Simulation summary

We ran rev-vdW-DF2 on Ta(HBr)(NH2)/ε-TaN(10-11) (N-terminated surface) and found that its Bader charge on the adsorbate (net) is 0.68 e, its Δφ on adsorption at 1.12 nm² per adsorbate is -0.84 eV and its maximum harmonic vibrational wavenumber of the adsorbate is 3431 1/cm.
When the gas-phase reaction AlEt3 + NH3 → AlEt2(NH2) + C2H6 is calculated with PBE0-D3(BJ) (remark: not checked against measurements; the barrier from the reactants' complex may be much higher), the single-step enthalpy of the transition state relative to separated reactants at 298 K is -1.4 kJ mol⁻¹ and the activation entropy at 298 K and 1 bar for a single step, relative to separated reactants is -155 J/(mol K).
We ran r2SCAN-D4//ωB97X-D3(BJ) on the gas-phase silylation Ni(acac)2 + SiH4 → Ni(SiH3)(acac) + Hacac (Hacac: acetylacetone (enol), acac: acetylacetonate) (remark: not checked against measurements; a ground state's spin is unsure) and found that its reaction enthalpy ΔH_r (298 K) is 141.1 kJ mol⁻¹.
When an In atom (with a share of the trapped electrons; neighbours O at 2.11, 2.14 and 2.15 Å; nearest metal Zn at 2.59 Å; 2.41 Å from the defect) at interstitial H (charge -1; as a hydroxyl; nearest metals In at 2.4 Å, Zn at 2.5 Å, Zn at 2.6 Å, Zn at 2.8 Å and Zn at 2.9 Å) in amorphous indium-zinc oxide (1:3 In:Zn) is calculated with DFT-r2SCAN (remark: not checked against measurements; a learned potential made the glass; it may ionize in a larger cell; metals trap two of the electrons, and in HSE06 such forms are almost never as stable as charge +1; includes a lasting rearrangement of the glass; without the cell's charged background, about 0.2 eV higher per unit of positive charge; with the core hole its sign may differ), the ΔE_B(In 1s, initial state) with respect to the pristine-film In average is 0.08 eV and the initial-state In 1s core-level binding energy shift relative to the same atom in the defect-free structure is -0.11 eV.
When a free-standing rutile (P42/mnm) GeO2(001) slab with 9 cation layers (without adsorbed species) is calculated with r2SCAN+rVV10 (remark: not checked against measurements), the average bond distance in metal layer 1 counting inward from the surface (mean of top and bottom) is 1.792 Å, the average bond distance in metal layer 2 counting inward from the surface (mean of top and bottom) is 1.933 Å, the average bond distance in metal layer 3 counting inward from the surface (mean of top and bottom) is 1.886 Å, the average bond distance in metal layer 4 counting inward from the surface (mean of top and bottom) is 1.895 Å and the average bond distance in metal layer 5 counting inward from the surface (mean of top and bottom) is 1.883 Å.
We ran rev-vdW-DF2 on r2SCAN+rVV10 geometries on a single Ru atom on a free-standing 1H-MoS2 sheet one layer thick, with one S vacancy on its upper face, stretched 6% biaxially (remark: not checked against measurements; assumes that the spin changes freely; leaving the opening costs more) and found that its E_a for penetration of the sheet from above, from the landing site is 1.33 eV and its through-layer migration barrier for an atom landing on the lower face, relative to its landing site is 1.33 eV.
We ran PBEsol ΔSCF on r2SCAN+rVV10 geometries on a Cl atom (bonded to Mg of the surface) of reacted SiMe3Cl (split into C3H9Si (on O) and Cl (on Mg)) on bare MgO(100) (coverage 0.71 per nm²) (remark: its lab check passed, but had no case like this; other products may be lower) and found that its E_B(Cl 2p3/2) (adsorbate-free surface E_vac = 0, calibrated to one experimental line) is 201.26 eV.
When the reaction Ir(MeCp)(chd)* → Ir(cyclo[C(CH2)CHCHCHCH])(chd)* + H* on Ir(111) (chd: 1,3-cyclohexadiene) is calculated with harmonic transition-state theory on RPBE//rev-vdW-DF2 (remark: the reactant is unbound in this method, so this means little), the log10 k_f(200 °C) in s⁻¹ is 8.0, the log10 k_f(300 °C) in s⁻¹ is 9.0 and the log10 k_f(400 °C) in s⁻¹ is 9.7.
We ran HSE06 (partly with r2SCAN force constants) + T-matrix and Boltzmann transport on indium vacancies in InP (q = -3, no scattering by free electrons or holes) (remark: the same calculation in r2SCAN missed its lab check on dopants that give free carriers; the defect's scattering is probably a little low; the change in the bonds probably reaches beyond the atoms calculated; from a small supercell, whose images affect the defect strongly; a lower structure may have been missed; this charge state may not be the stable one) and found that its threshold defect concentration (10% decrease in lattice thermal conductivity κ_lat, 300 K) is 9.4e+17 per cm³ and its threshold defect concentration (50% decrease in lattice thermal conductivity κ_lat, 300 K) is 1.4e+19 per cm³.
We ran PBE0-D3(BJ)//ωB97X-D3(BJ) on the gas-phase reaction MoO2Br2 + Si(NH2)(OSiH3)3 → MoO2(NH2)Br + SiBr(OSiH3)3 (second reactant: a molecular model of an amino group on oxide; surface modeled: silicon oxynitride) (remark: not checked against measurements) and found that its reaction enthalpy ΔH_r (298 K) is 18.1 kJ mol⁻¹.
We ran DD-r2SCAN on a titanium interstitial defect (Ti_i) in monoclinic HfO2 (space group P2_1/c) (spin-polarized, total moment 1 μB at charge state +3 and 0 μB at charge state +2) (remark: the spin is unsure; a lower electronic state was found; the host also self-traps holes; such values missed their lab check) and found that its emission FWHM at 0 K for hole capture in charge state +2 is 0.47 eV.
We ran rev-vdW-DF2//r2SCAN+rVV10 on the reaction Ru(tmm)(CO)3 → Ru(tmm)(CO)2* + CO (Ru(tmm)(CO)3 = tricarbonyl(trimethylenemethane)ruthenium) at a full inhibitor layer of 3-hexyne (bound by hexyne + H* → C6H11*; 3.0 per nm²), less one molecule per cell, on hydroxylated m-ZrO2(-111) with 4.5 bridging OH/nm² (1.33 nm² surface unit cell) (remark: not checked against measurements; an unconfirmed saddle; the reference layer relaxed to a lower form) and found that its transition-state energy referenced to the reactants at infinite separation is 1.65 eV, its energy barrier with respect to the adsorbed state is 2.04 eV and its increase in TS energy caused by the inhibitor, relative to the uninhibited surface, each at its best site is 0.73 eV.
When Hf2Ni2Sn (space group P4/mbm) (geometry optimized at the r²SCAN level) is calculated with LAK, the ⟨v_F⟩ is 5.53 ×10⁵ m/s.
When gaseous W(CO)3 (name: tricarbonyltungsten) is calculated with binary-encounter-Bethe (BEB) theory on Hartree-Fock orbitals with an ωB97M-V threshold (remark: not checked against measurements; Hartree-Fock's electronic state may differ from DFT's), the ⟨σ_ion v⟩ for Maxwellian electrons at kT_e = 2 eV is 1e-15 m³/s, the ⟨σ_ion v⟩ for Maxwellian electrons at kT_e = 3 eV is 5.6e-15 m³/s, the ⟨σ_ion v⟩ for Maxwellian electrons at kT_e = 5 eV is 2.6e-14 m³/s and the ⟨σ_ion v⟩ for Maxwellian electrons at kT_e = 10 eV is 1.1e-13 m³/s.
We ran ωB97M-V//ωB97X-D3(BJ) on the dissociative (e,2e) reaction of gas-phase IrHCl3 leading to neutral IrHCl2 and the Cl⁺ ion (remark: not checked against measurements) and found that its thermodynamic energy threshold E_thr at 0 K is 15.32 eV.
We ran LAK + Boltzmann transport with a constant mean free path on CoBe12 (space group I4/mmm) (geometry optimized at the r²SCAN level) (remark: the same calculation in r2SCAN missed its lab check) and found that its Hall carrier concentration n_H at 295 K (from the magnitude of the mean R_H) is 3.50 ×10²² cm⁻³ and its Hall-effect mobility at 295 K per nm of carrier mean free path is 0.887 cm²/Vs.
When the C-O pair (interstitial C and interstitial O) in Cu (space group Fm-3m) (108-site supercell) is calculated with RPBE on rescaled r2SCAN geometries (remark: not checked against measurements; may not be converged with the k-mesh; only an order of magnitude, with no vibrational entropy), the common logarithm of the equilibrium pair formation constant at 100 °C (pairs over the product of unbound solutes, each normalised per host atom, at infinite dilution) is 2.4 and the common logarithm of the equilibrium pair formation constant at 400 °C (pairs over the product of unbound solutes, each normalised per host atom, at infinite dilution) is 1.8.
We ran DFT-r2SCAN on an In atom (bonded to 6 O; 3.74 Å from the defect) at an O vacancy holding two H (charge 0; as two H on metals; the missing O was bonded to 2 In and 2 Zn; nearest metals Zn at 1.9 Å, In at 2.2 Å, Zn at 2.5 Å, In at 2.5 Å and Zn at 3.0 Å) in amorphous In-Ga-Zn oxide (In:Ga:Zn = 3:1:1) (remark: such values missed their lab check, which had only other elements; a learned potential made the glass) and found that its ¹¹⁵In quadrupole coupling C_Q (eQV_zz/h) is 181 MHz and its asymmetry η_Q of the quadrupole coupling tensor is 0.44.
We ran r2SCAN+rVV10 on a Mo atom (bonded to 4 N, and to O and Ru of the surface) of intact adsorbed Mo(NMe2)4 on Ru(0001)-(2×2) with 0.25 ML of O in hcp sites (at a coverage of 0.99/nm²) (remark: partly dissociated, with a bond stretched by over 18%) and found that its shortest Mo–N bond is 1.96 Å, its longest Mo–N bond length is 2.35 Å, its bond length between adsorbate Mo and surface O is 2.15 Å, its bond length between adsorbate Mo and surface Ru is 2.48 Å and its height relative to the topmost heavy atom of the surface before adsorption is 1.3 Å.
We ran r2SCAN on r2SCAN+rVV10 geometries on a surface Si atom (bonded to H and 3 O; 3.5 Å below the adsorbate-free surface's top heavy atom) beside reacted BH3 (split into BH2 (on O) and H (on Si)) on a-SiO2 (4.1 OH/nm²) (at a coverage of 0.69/nm²) (remark: one small patch, and a learned potential made the glass; the surface is metastable, as it has a lower form; other products may be lower) and found that its net Bader charge of the silicon atom in the ground state is 3.10 e and its final-state Bader charge of Si, including the core-hole charge is 3.06 e.
We ran rev-vdW-DF2 on OH on the Si-terminated (111) surface of NiSi2 (remark: this method missed its lab check) and found that its formation energy ΔE_f with respect to gaseous H2O and H2 is -1.14 eV.
We ran DD-RSH-CAM on Al on Hf's site in 1T-HfS2 (space group P-3m1) (remark: a lower state may be missing; this method missed its lab check) and found that its charge-state transition level (1+/1-) referenced to the VBM is 0.31 eV and its charge-state transition level (1+/1-) under the CBM is 1.74 eV.
We ran PBE0-D3(BJ)//ωB97X-D3(BJ) on e + IF7 → F + IF6+ + 2e (dissociative ionization, gas phase) (remark: not checked against measurements) and found that its thermodynamic energy threshold E_thr at 0 K is 11.83 eV.
We ran HSE06 on r2SCAN geometries on an O atom (neighbours Zn at 1.87 Å (which has 4 O), Zn at 2.07 Å (4 O), In at 2.10 Å (5 O), Zn at 2.44 Å (5 O); 3.99 Å from the defect) at an O vacancy (charge 0; the missing O was bonded to 1 Ga and 2 Zn; nearest metals Ga at 1.5 Å, Zn at 1.7 Å, Zn at 1.7 Å, Zn at 3.4 Å and Zn at 3.4 Å) in amorphous oxide with a metal composition of In:Ga:Zn = 1:1:4 (remark: such values missed their lab check; a learned potential made the glass) and found that its ¹⁷O quadrupole coupling C_Q (eQV_zz/h) is 3.05 MHz and its asymmetry η_Q of the quadrupole coupling tensor is 0.63.
We ran rev-vdW-DF2 on Al/Co-terminated CoAl(110) with an adlayer of Cl atoms (0.91 nm² surface supercell) (remark: at best metastable in rev-vdW-DF2) and found that its work function at a coverage of 13.2 per nm² is 6.27 eV and its q_Bader per adsorbate (average, 13.2 nm⁻²) is -0.63 e.
When an O atom (bonded to 1 In and 2 Ga; 2.24 Å from the defect) at an O vacancy holding one H (charge -1; as H on metal; the missing O was bonded to 1 In and 2 Ga; nearest metals Ga at 1.6 Å, Ga at 1.8 Å, In at 2.3 Å, Zn at 3.2 Å and Zn at 3.2 Å) in amorphous InGaZnO4 with a low mass density of 4.75 g cm⁻³ is calculated with LAK on r2SCAN geometries (remark: such values missed their lab check; a learned potential made the glass; metals trap two of the electrons, and in HSE06 such forms are almost never as stable as charge +1), the ¹⁷O quadrupole coupling C_Q (eQV_zz/h) is 4.54 MHz.
When an In atom (bonded to 4 O and 1 H; to 5 O without the defect; 2.06 Å from the defect) at interstitial H (charge -1; as H on metal; nearest metals Zn at 1.6 Å, In at 2.1 Å, Zn at 2.5 Å, Ga at 2.5 Å and Zn at 3.2 Å) in amorphous In-Ga-Zn oxide (In:Ga:Zn = 2:1:2) is calculated with DFT-r2SCAN (remark: such values missed their lab check, which had only other elements; a learned potential made the glass; usually not the lowest form at this charge; includes a lasting rearrangement of the glass), the ¹¹⁵In quadrupole coupling C_Q (eQV_zz/h) is -185 MHz and the asymmetry η_Q of the quadrupole coupling tensor is 0.67.
When the reaction O-H* + MoO2Cl2 → O-MoO2Cl* + HCl at a full inhibitor layer of butanethiol (bound by BuSH + OH* → C4H9S* + H2O; 3.1 per nm²) on a-Ta2O5 (4.7 OH/nm²) (1.27 nm² slab cell, gas phase at 10 Pa) is calculated with transition-state theory on rev-vdW-DF2//r2SCAN+rVV10 (remark: not checked against measurements; one patch of a glass that a learned potential made; the slab has a lower form; with estimated vibrations), the log10 k_fwd (k_fwd in s⁻¹, adsorbed reactant) at 400 °C is 6.3.
When the gas-phase reaction Co(EtCp)2 → Co + [CH3][CH2][C]1[CH][CH][CH][CH]1[CH]1[CH][CH][CH][C]1[CH2][CH3] is calculated with RPBE//PBE0-D3(BJ) (remark: the same calculation in ωB97M-V missed its lab check on main-group barriers; the saddle lies below the separated products; a ground state's spin is unsure; a bond opens before this saddle, over an unknown barrier; the products need a change of spin), the activation enthalpy at 298 K (one step) is 249.0 kJ mol⁻¹.
We ran PBE0-D3(BJ)/SMD//B3LYP-D4 with no outer waters and a literature proton hydration energy on the aqueous equilibrium [WO(OH)3(H2O)2] + Cl⁻ + H⁺ ⇌ [WOCl(OH)2(H2O)2] + H2O (remark: not checked against measurements, and ωB97M-V/SMD's mean absolute error on binding constants is 8.1 log units) and found that its log_10 K (25 °C) is 11.4.
When a germanium dopant on an yttrium site (Ge_Y) in orthorhombic YF3 (space group Pnma) is calculated with DFT-HSE06, the minimum Ge–F interatomic distance in charge state -3 is 2.24 Å and the Ge displacement from the ideal lattice site, charge state -3 is 0.75 Å.
We ran optB88-vdW//rev-vdW-DF2 on dissociation of adsorbed CH3C into CH2C* and H* on Al-terminated RuAl(100) (remark: the same calculation in rev-vdW-DF2 missed its lab check) and found that its activation energy (E_a) relative to the adsorbed reactant state is 0.68 eV.